Ge4SOSeTe (space group Pm) by PBE (remark: doubtful: it includes the strain energy of another functional's geometry) → energy of mixing from Ge4S2SeTe and Ge4O2SeTe in the Pm structure 32.90 meV/atom